Computed values

* Ag2PbSe2Te [Cmc21], in the unit cell of Ag2SnSe2Te: r²SCAN N(E) within ~0.4 eV of E_F 0.347 states/eV per atom